crystal, space group, system, theory, N↑ − N↓ in the atom's Voronoi cell [electrons]
diamond cubic Si, "Fd-3m, No. 227", "In(Si)–Ga(Si) center, charge -1, spin 1/2, about C3v symmetry, nucleus: Si with 3 Si at 2.34 to 2.35 Å and 1 Ga at 2.37 Å, 2.37 Å from the atom with the most spin, mean of 3 alike", PBEsol on HSE06 geometries, 0.028